DFT results

PBEsol predicts that hexagonal NbNi2 in P6/mmm, No. 191 has a V/N of 13 A^3/atom.
HISS predicts that orthorhombic La2PtSn3 in Imm2, No. 44 has a V/N of 28 A^3/atom.